Computed values

With r2SCAN, we obtain for Y2RhAl4Ge2 (#139) an absolute value of the nuclear quadrupole coupling constant of aluminum of 14.2 MHz, a highest NQR transition frequency for Al of 3.79 MHz and a Vzz(Ge) of -0.04 ×10²¹ V/m².